Relaxed structures from a DFT study of these cases:
- the reaction Mg* + F* + Hdmae(g) → Mg(dmae)* + HF(g) (dmae = 2-dimethylaminoethoxide) at a top Mg atom (originally bonded to 5 F) on MgF2(110)
- the reaction Mg(dmae)* + F* → Mg vacancy + MgF(dmae)(g) (dmae = 2-dimethylaminoethoxide) at a top Mg atom (originally bonded to 5 F) on MgF2(110)
- the reaction Mg* + 2 F* → Mg vacancy + MgF2(g) at a top Mg atom (originally bonded to 5 F) on MgF2(110)
- the reaction Mg* + 2 F* + Hdmae(g) → Mg vacancy + MgF(dmae)(g) + HF(g) (dmae = 2-dimethylaminoethoxide) at a top Mg atom (originally bonded to 5 F) on MgF2(110)
- the vacancy left by removing a top Mg atom (originally bonded to 5 F) and 2 F on MgF2(110)
- the etch reaction MgF2(s) + Hdmae(g) → MgF(dmae)(g) + HF(g) (dmae = 2-dimethylaminoethoxide) of bulk MgF2 (P42/mnm)
- a top Mg atom (originally bonded to 5 F) carrying 1 dmae (the surface has 1 F fewer; dmae = 2-dimethylaminoethoxide) on MgF2(110)

They can include metastable forms and reference structures, such as a clean host or a free molecule. Learned potentials proposed many of the starting structures, and made any amorphous part.

A slab (C4F95H10Mg48NO), relaxed in r2SCAN+rVV10 with the first 40 atoms held:
159
Lattice="13.0206 0 0 6.5103 12.1487 0 0 0 30" pbc="T T F"
F 0.002 -0.001 6
F 6.512 -0.001 6
F 6.512 3.036 6
F 13.023 3.036 6
F 6.512 6.074 6
F 13.022 6.073 6
F 6.512 9.111 6
F 13.022 9.111 6
Mg 6.51 1.518 7.135
Mg 13.02 1.518 7.135
Mg 6.51 4.555 7.135
Mg 13.02 4.555 7.135
Mg 6.51 7.592 7.135
Mg 13.02 7.592 7.135
Mg 6.51 10.629 7.135
Mg 13.02 10.629 7.135
F 2.028 1.517 7.167
F 4.482 1.518 7.162
F 8.538 1.517 7.167
F 10.992 1.518 7.162
F 4.481 4.555 7.162
F 8.538 4.554 7.167
F 10.992 4.554 7.162
F 15.048 4.555 7.167
F 4.481 7.592 7.163
F 8.538 7.591 7.167
F 10.992 7.591 7.162
F 15.048 7.592 7.167
F 8.538 10.629 7.167
F 10.992 10.629 7.162
F 15.048 10.629 7.167
F 17.503 10.629 7.162
Mg 3.255 -0.001 7.346
Mg 9.765 -0.001 7.346
Mg 3.255 3.036 7.346
Mg 9.765 3.036 7.346
Mg 3.255 6.074 7.346
Mg 9.765 6.073 7.346
Mg 9.765 9.11 7.346
Mg 16.275 9.111 7.346
F 6.506 -0.001 8.549
F 13.016 -0.001 8.549
F 13.015 3.036 8.549
F 6.507 6.073 8.549
F 13.016 6.073 8.549
F 6.502 9.111 8.55
F 13.012 9.112 8.55
F 6.505 3.037 8.552
F 3.265 0.019 9.261
F 3.269 3.038 9.281
F 9.776 3.037 9.257
F 3.267 6.051 9.263
F 9.774 6.074 9.256
F 9.776 9.109 9.254
F 16.286 9.113 9.254
F 16.284 12.146 9.257
F 1.3 1.519 10.534
F 7.816 1.514 10.517
Mg 9.771 1.516 10.527
F 11.726 1.514 10.54
Mg 6.517 3.035 10.53
Mg 13.027 3.036 10.528
F 7.816 4.557 10.518
Mg 9.771 4.556 10.527
F 11.726 4.558 10.541
F 14.321 4.552 10.537
Mg 6.518 6.077 10.526
Mg 13.031 6.074 10.527
F 5.215 7.592 10.542
F 7.814 7.6 10.515
Mg 9.768 7.594 10.526
F 11.724 7.591 10.542
F 14.318 7.6 10.513
Mg 16.276 7.589 10.511
Mg 6.51 9.111 10.534
Mg 13.021 9.111 10.534
F 7.808 10.622 10.517
Mg 9.766 10.631 10.51
F 11.725 10.629 10.541
F 14.323 10.624 10.519
Mg 16.278 10.627 10.527
F 18.234 10.631 10.544
Mg 6.519 12.147 10.529
Mg 13.027 12.144 10.528
Mg 3.26 1.538 10.585
F 5.222 1.515 10.565
Mg 3.261 4.533 10.593
F 5.224 4.558 10.569
F 9.762 3.036 11.8
F 9.757 6.079 11.8
F 16.235 6.106 11.791
F 9.761 9.112 11.801
F 16.271 9.109 11.8
F 9.735 12.119 11.789
F 16.267 12.145 11.802
F 3.258 3.028 11.896
F 6.59 3.029 12.513
F 13.017 3.036 12.509
F 6.581 6.107 12.509
F 13.039 6.086 12.515
F 6.522 9.112 12.525
F 13.032 9.109 12.525
F 6.53 12.138 12.517
F 13.078 12.122 12.514
Mg 9.785 3.038 13.707
F 4.522 4.64 13.722
Mg 9.769 6.078 13.707
Mg 16.256 6.075 13.691
Mg 9.775 9.109 13.71
Mg 16.284 9.11 13.708
Mg 9.741 12.139 13.684
Mg 16.278 12.145 13.709
F 4.515 1.422 13.795
F 2.036 1.513 13.922
Mg 6.52 1.501 13.887
F 8.556 1.52 13.928
F 11.004 1.506 13.873
Mg 13.038 1.519 13.903
Mg 6.519 4.572 13.868
F 8.555 4.559 13.918
F 11.003 4.57 13.871
Mg 13.037 4.558 13.893
F 15.054 4.552 13.918
F 4.484 7.591 13.896
Mg 6.512 7.595 13.935
F 8.546 7.595 13.935
F 11.001 7.589 13.897
Mg 13.027 7.592 13.937
F 15.049 7.604 13.925
Mg 6.513 10.63 13.937
F 8.536 10.613 13.923
F 10.993 10.629 13.898
Mg 13.024 10.627 13.937
F 15.057 10.623 13.926
F 17.51 10.631 13.897
Mg 3.367 3.036 13.95
F 12.931 3.045 15.048
F 0.008 0.012 15.071
F 6.524 0.004 15.081
O 6.385 3.049 15.077
F 6.49 6.063 15.073
F 13.038 6.061 15.069
F 6.493 9.11 15.081
F 13.005 9.11 15.081
N 3.572 3.13 16.205
H 4.388 5.09 16.2
H 15.618 4.989 16.331
H 4.748 1.412 16.444
H 14.492 2.913 16.398
C 6.116 3.054 16.443
H 2.386 1.409 16.532
C 3.548 4.543 16.633
C 2.385 2.469 16.788
C 4.764 2.451 16.784
H 6.189 4.074 16.847
H 6.852 2.449 16.997
H 3.62 4.619 17.726
H 4.657 2.443 17.88
H 2.4 2.558 17.882

A slab (C4F95H10Mg48NO), relaxed in r2SCAN+rVV10 with the first 40 atoms held:
159
Lattice="13.0206 0 0 6.5103 12.1487 0 0 0 30" pbc="T T F"
F 0.002 -0.001 6
F 6.512 -0.001 6
F 6.512 3.036 6
F 13.023 3.036 6
F 6.512 6.074 6
F 13.022 6.073 6
F 6.512 9.111 6
F 13.022 9.111 6
Mg 6.51 1.518 7.135
Mg 13.02 1.518 7.135
Mg 6.51 4.555 7.135
Mg 13.02 4.555 7.135
Mg 6.51 7.592 7.135
Mg 13.02 7.592 7.135
Mg 6.51 10.629 7.135
Mg 13.02 10.629 7.135
F 2.028 1.517 7.167
F 4.482 1.518 7.162
F 8.538 1.517 7.167
F 10.992 1.518 7.162
F 4.481 4.555 7.162
F 8.538 4.554 7.167
F 10.992 4.554 7.162
F 15.048 4.555 7.167
F 4.481 7.592 7.163
F 8.538 7.591 7.167
F 10.992 7.591 7.162
F 15.048 7.592 7.167
F 8.538 10.629 7.167
F 10.992 10.629 7.162
F 15.048 10.629 7.167
F 17.503 10.629 7.162
Mg 3.255 -0.001 7.346
Mg 9.765 -0.001 7.346
Mg 3.255 3.036 7.346
Mg 9.765 3.036 7.346
Mg 3.255 6.074 7.346
Mg 9.765 6.073 7.346
Mg 9.765 9.11 7.346
Mg 16.275 9.111 7.346
F 6.502 3.037 8.544
F 6.5 6.073 8.546
F 13.011 6.071 8.548
F 6.501 9.113 8.548
F 13.012 12.147 8.547
F 13.014 3.037 8.552
F 13.011 9.112 8.55
F 19.524 12.147 8.551
F 3.275 0.017 9.268
F 3.274 3.038 9.286
F 9.787 3.037 9.254
F 3.269 6.043 9.265
F 9.788 6.079 9.254
F 9.782 9.122 9.257
F 16.296 9.108 9.252
F 16.299 12.144 9.254
Mg 0.02 0 10.532
F 1.31 1.517 10.512
F 7.821 1.513 10.495
Mg 9.776 1.516 10.526
Mg 6.525 3.036 10.514
Mg 13.039 3.033 10.532
F 7.818 4.564 10.495
Mg 9.773 4.561 10.523
F 14.323 4.556 10.536
Mg 6.516 6.076 10.521
Mg 13.027 6.075 10.525
F 5.218 7.594 10.542
F 7.817 7.597 10.5
Mg 9.771 7.604 10.521
F 11.727 7.598 10.545
F 14.322 7.592 10.507
Mg 16.279 7.579 10.509
Mg 6.519 9.11 10.529
Mg 13.029 9.112 10.535
F 7.816 10.625 10.511
Mg 9.771 10.642 10.53
F 14.328 10.623 10.503
Mg 16.284 10.622 10.525
Mg 13.036 12.145 10.525
Mg 3.268 1.536 10.583
F 5.226 1.515 10.565
F 11.735 1.514 10.56
Mg 3.259 4.526 10.602
F 5.22 4.551 10.571
F 11.732 4.55 10.559
F 11.729 10.633 10.559
F 18.244 10.632 10.564
F 9.742 3.043 11.786
F 9.754 6.091 11.789
F 16.265 6.094 11.801
F 9.756 9.118 11.807
F 16.25 9.095 11.788
F 9.727 12.144 11.823
F 16.256 12.139 11.79
F 3.219 3.007 11.921
F 0.103 0.003 12.524
F 6.604 3.04 12.479
F 13.099 3.011 12.518
F 6.577 6.1 12.503
F 13.034 6.095 12.509
F 6.562 9.101 12.515
F 13.064 9.112 12.526
F 13.098 12.125 12.508
Mg 3.292 0.019 13.728
Mg 9.79 3.043 13.692
Mg 3.269 6.062 13.704
Mg 9.783 6.093 13.693
Mg 9.774 9.125 13.717
Mg 16.275 9.095 13.694
Mg 16.329 12.137 13.697
F 4.573 1.507 13.798
F 11.019 1.527 13.774
F 4.546 4.598 13.803
F 11.01 4.582 13.81
F 17.522 10.587 13.788
Mg 6.567 1.511 13.87
F 8.588 1.499 13.921
Mg 13.043 1.512 13.932
Mg 6.552 4.569 13.859
F 8.574 4.576 13.902
Mg 13.027 4.558 13.872
F 15.041 4.572 13.869
F 4.496 7.589 13.887
Mg 6.523 7.59 13.935
F 8.555 7.601 13.936
F 11.011 7.606 13.894
Mg 13.037 7.591 13.937
F 15.061 7.582 13.934
Mg 6.518 10.618 13.908
F 11.016 10.629 13.887
Mg 13.047 10.633 13.941
Mg 3.319 3.047 13.979
F 8.55 10.633 13.968
F 15.079 10.632 13.952
O 2.067 1.449 14.425
F 6.63 3.046 14.993
F 12.818 3.063 15.048
F 6.497 0.022 15.067
F 6.503 6.054 15.063
F 13.035 6.052 15.065
F 6.5 9.113 15.072
F 13.028 9.11 15.081
F 19.272 12.12 15.055
C 2.215 1.191 15.844
H 3.161 0.644 16.028
H 1.398 0.556 16.187
N 3.374 3.326 16.241
H 15.213 5.084 16.22
H 3.975 5.336 16.336
H 14.326 3.01 16.429
H 4.868 1.862 16.617
C 2.232 2.478 16.638
C 3.127 4.719 16.649
H 5.418 3.521 16.715
C 4.587 2.863 16.943
H 2.273 2.253 17.713
H 3.051 4.802 17.741
H 4.405 2.853 18.026

A slab (C4F95H10Mg48NO), relaxed in r2SCAN+rVV10 with the first 40 atoms held:
159
Lattice="13.0206 0 0 6.5103 12.1487 0 0 0 30" pbc="T T F"
F 0.002 -0.001 6
F 6.512 -0.001 6
F 6.512 3.036 6
F 13.023 3.036 6
F 6.512 6.074 6
F 13.022 6.073 6
F 6.512 9.111 6
F 13.022 9.111 6
Mg 6.51 1.518 7.135
Mg 13.02 1.518 7.135
Mg 6.51 4.555 7.135
Mg 13.02 4.555 7.135
Mg 6.51 7.592 7.135
Mg 13.02 7.592 7.135
Mg 6.51 10.629 7.135
Mg 13.02 10.629 7.135
F 2.028 1.517 7.167
F 4.482 1.518 7.162
F 8.538 1.517 7.167
F 10.992 1.518 7.162
F 4.481 4.555 7.162
F 8.538 4.554 7.167
F 10.992 4.554 7.162
F 15.048 4.555 7.167
F 4.481 7.592 7.163
F 8.538 7.591 7.167
F 10.992 7.591 7.162
F 15.048 7.592 7.167
F 8.538 10.629 7.167
F 10.992 10.629 7.162
F 15.048 10.629 7.167
F 17.503 10.629 7.162
Mg 3.255 -0.001 7.346
Mg 9.765 -0.001 7.346
Mg 3.255 3.036 7.346
Mg 9.765 3.036 7.346
Mg 3.255 6.074 7.346
Mg 9.765 6.073 7.346
Mg 9.765 9.11 7.346
Mg 16.275 9.111 7.346
F 6.516 0.001 8.548
F 13.025 3.035 8.547
F 13.025 6.074 8.544
F 6.516 9.108 8.549
F 13.026 9.11 8.546
F 0.006 0 8.55
F 6.513 3.035 8.551
F 6.513 6.074 8.552
F 3.241 0.011 9.257
F 9.745 3.032 9.254
F 3.238 3.055 9.268
F 9.746 6.074 9.254
F 16.259 6.075 9.286
F 9.746 9.116 9.253
F 16.265 9.08 9.265
F 16.258 12.144 9.252
Mg 13.013 0 10.536
Mg 3.25 1.53 10.529
F 5.205 1.513 10.514
Mg 9.758 1.51 10.525
F 11.714 1.511 10.506
Mg 6.49 3.037 10.532
Mg 13.006 3.034 10.525
F 11.71 4.55 10.498
F 5.2 4.555 10.515
Mg 9.755 4.552 10.526
Mg 6.493 6.07 10.532
Mg 13.006 6.073 10.515
F 5.208 7.593 10.538
Mg 9.758 7.598 10.522
F 11.713 7.602 10.498
Mg 6.503 9.113 10.525
Mg 13.014 9.114 10.521
F 7.804 10.635 10.543
Mg 9.761 10.641 10.521
F 11.715 10.634 10.503
F 14.313 10.631 10.539
Mg 16.273 10.615 10.509
F 18.23 10.629 10.51
Mg 13.012 12.147 10.529
F 1.292 1.522 10.556
F 7.798 1.52 10.561
Mg 3.243 4.574 10.583
F 7.797 4.551 10.557
F 14.305 4.552 10.563
F 7.799 7.587 10.557
F 14.311 7.588 10.569
Mg 16.272 7.563 10.603
F 3.263 0.006 11.807
F 3.292 3.033 11.822
F 9.784 3.026 11.79
F 9.788 6.08 11.786
F 9.776 9.128 11.789
F 16.286 9.132 11.802
F 16.3 12.132 11.789
F 3.291 6.045 11.922
F 12.981 0 12.527
F 6.41 3.04 12.523
F 12.946 3.012 12.509
F 6.434 6.049 12.518
F 12.929 6.077 12.479
F 6.497 9.132 12.509
F 12.957 9.138 12.504
F 12.974 12.138 12.515
Mg 3.249 0.013 13.717
Mg 9.715 3.025 13.697
Mg 3.22 3.056 13.726
Mg 9.741 6.08 13.692
Mg 9.75 9.13 13.693
Mg 16.264 9.099 13.705
Mg 16.279 12.132 13.694
F 8.521 1.474 13.792
F 14.959 4.543 13.8
F 8.514 4.563 13.772
F 8.522 7.62 13.81
F 14.986 7.637 13.803
F 2.007 1.518 13.893
Mg 6.505 1.508 13.906
Mg 12.997 1.522 13.942
Mg 6.49 4.55 13.931
F 10.945 4.537 13.922
Mg 12.965 4.549 13.871
F 4.491 7.608 13.875
Mg 6.505 7.595 13.872
F 10.958 7.613 13.902
Mg 12.981 7.606 13.859
Mg 6.496 10.628 13.937
F 8.523 10.643 13.897
F 10.978 10.638 13.933
Mg 13.009 10.629 13.936
F 15.036 10.627 13.891
F 17.492 10.618 13.933
F 4.472 1.523 13.962
F 10.965 1.52 13.951
Mg 16.211 6.084 13.981
O 4.444 4.487 14.423
F 6.717 6.1 15.048
F 12.905 6.084 14.993
F 6.513 0.005 15.071
F 6.769 3.009 15.054
F 13.033 3.059 15.068
F 6.499 9.088 15.065
F 13.029 9.091 15.064
F 19.524 12.147 15.081
C 4.296 4.228 15.842
H 3.35 3.68 16.025
H 5.112 3.592 16.184
N 16.154 6.359 16.241
H 17.335 8.117 16.227
H 15.551 8.368 16.338
H 5.202 6.049 16.424
H 14.662 4.892 16.615
C 4.278 5.514 16.635
H 14.109 6.549 16.715
C 16.398 7.752 16.653
C 14.942 5.892 16.942
H 4.239 5.289 17.71
H 16.471 7.833 17.745
H 15.124 5.881 18.025

A slab (C4F95H10Mg48NO), relaxed in r2SCAN+rVV10 with the first 40 atoms held:
159
Lattice="13.0206 0 0 6.5103 12.1487 0 0 0 30" pbc="T T F"
F 0.002 -0.001 6
F 6.512 -0.001 6
F 6.512 3.036 6
F 13.023 3.036 6
F 6.512 6.074 6
F 13.022 6.073 6
F 6.512 9.111 6
F 13.022 9.111 6
Mg 6.51 1.518 7.135
Mg 13.02 1.518 7.135
Mg 6.51 4.555 7.135
Mg 13.02 4.555 7.135
Mg 6.51 7.592 7.135
Mg 13.02 7.592 7.135
Mg 6.51 10.629 7.135
Mg 13.02 10.629 7.135
F 2.028 1.517 7.167
F 4.482 1.518 7.162
F 8.538 1.517 7.167
F 10.992 1.518 7.162
F 4.481 4.555 7.162
F 8.538 4.554 7.167
F 10.992 4.554 7.162
F 15.048 4.555 7.167
F 4.481 7.592 7.163
F 8.538 7.591 7.167
F 10.992 7.591 7.162
F 15.048 7.592 7.167
F 8.538 10.629 7.167
F 10.992 10.629 7.162
F 15.048 10.629 7.167
F 17.503 10.629 7.162
Mg 3.255 -0.001 7.346
Mg 9.765 -0.001 7.346
Mg 3.255 3.036 7.346
Mg 9.765 3.036 7.346
Mg 3.255 6.074 7.346
Mg 9.765 6.073 7.346
Mg 9.765 9.11 7.346
Mg 16.275 9.111 7.346
F 13.025 3.037 8.547
F 6.516 6.071 8.549
F 6.516 9.111 8.545
F 13.027 9.113 8.549
F 6.515 12.147 8.544
F 6.514 3.037 8.552
F 13.027 6.073 8.55
F 13.023 12.147 8.552
F 3.238 3.018 9.269
F 9.745 3.04 9.254
F 9.748 6.076 9.252
F 16.262 6.061 9.257
F 9.755 9.14 9.265
F 16.256 9.105 9.254
F 9.749 12.146 9.286
F 16.257 12.147 9.254
Mg 6.493 0.003 10.533
Mg 13.006 -0.001 10.514
F 5.201 1.518 10.514
Mg 9.755 1.52 10.526
F 11.711 1.522 10.497
Mg 6.491 3.035 10.533
Mg 13.006 3.039 10.525
Mg 3.25 4.541 10.531
F 5.205 4.559 10.514
Mg 9.758 4.562 10.525
F 11.714 4.561 10.505
Mg 6.502 6.074 10.529
Mg 13.013 6.072 10.535
F 5.205 7.587 10.502
F 7.803 7.59 10.54
Mg 9.763 7.605 10.509
F 11.72 7.592 10.509
F 14.315 7.586 10.543
Mg 16.271 7.58 10.521
Mg 6.505 9.108 10.52
Mg 13.014 9.109 10.526
F 11.719 10.628 10.538
Mg 16.269 10.623 10.523
F 18.224 10.62 10.497
F 1.285 1.52 10.562
Mg 3.243 1.499 10.583
F 7.797 1.522 10.558
F 7.798 4.552 10.563
F 14.313 4.551 10.557
F 7.801 10.633 10.569
F 14.31 10.634 10.557
Mg 9.762 10.658 10.603
F 3.294 3.039 11.824
F 9.785 3.045 11.79
F 3.265 6.066 11.808
F 9.79 6.089 11.788
F 9.776 9.089 11.801
F 16.287 9.093 11.789
F 16.299 12.141 11.786
F 3.291 0.028 11.921
F 6.434 0.024 12.518
F 6.409 3.032 12.525
F 12.945 3.059 12.508
F 6.462 6.083 12.516
F 12.981 6.072 12.527
F 6.445 9.083 12.503
F 13.009 9.089 12.51
F 19.44 12.145 12.478
Mg 3.221 3.015 13.73
Mg 9.714 3.047 13.697
Mg 3.248 6.059 13.718
Mg 9.768 6.089 13.694
Mg 9.754 9.122 13.704
Mg 16.259 9.091 13.693
Mg 16.252 12.141 13.692
F 1.939 1.529 13.799
F 8.513 1.509 13.773
F 8.521 4.597 13.789
F 8.475 10.584 13.799
F 15.032 10.601 13.811
Mg 6.49 1.522 13.932
F 10.945 1.535 13.92
Mg 12.964 1.524 13.869
Mg 6.505 4.566 13.909
Mg 12.997 4.55 13.941
F 15.027 4.554 13.89
F 4.467 7.582 13.935
Mg 6.499 7.593 13.934
F 8.526 7.595 13.888
F 10.982 7.602 13.932
Mg 13.006 7.592 13.938
F 15.032 7.577 13.896
Mg 6.469 10.615 13.857
F 11.001 10.613 13.871
Mg 13.015 10.626 13.873
F 17.468 10.608 13.901
F 4.473 4.55 13.968
F 10.965 4.552 13.951
Mg 9.699 12.136 13.979
O 4.444 1.583 14.428
F 13.228 12.121 15.048
F 19.414 12.137 14.992
F 13.033 3.013 15.067
F 6.771 3.064 15.055
F 6.522 6.072 15.073
F 13.015 6.073 15.082
F 6.52 9.13 15.063
F 13.007 9.132 15.066
C 4.305 1.831 15.85
H 3.366 2.388 16.042
H 5.13 2.455 16.194
H 10.798 10.085 16.216
N 9.636 11.854 16.239
H 9.011 9.849 16.33
H 11.708 12.147 16.417
C 4.278 0.539 16.634
H 1.645 1.184 16.615
C 9.866 10.457 16.645
H 7.593 11.679 16.722
C 1.92 0.183 16.944
H 4.246 0.757 17.711
H 9.941 10.371 17.736
H 2.106 0.195 18.026

A molecule (C4FH10MgNO), relaxed in r2SCAN+rVV10:
18
C4FH10MgNO
Mg -0.083 0.883 1.879
F -1.341 1.902 2.583
O 1.566 0.036 1.83
C 1.813 -0.667 0.664
C 0.507 -1.047 -0.052
N -0.418 0.114 -0.102
C 0.063 1.123 -1.056
C -1.777 -0.302 -0.467
H 2.454 -0.095 -0.031
H 2.352 -1.609 0.856
H 0.686 -1.438 -1.065
H 0.001 -1.824 0.529
H 1.065 1.451 -0.779
H -0.608 1.982 -1.047
H 0.101 0.715 -2.074
H -2.442 0.561 -0.437
H -2.137 -1.045 0.244
H -1.802 -0.738 -1.474
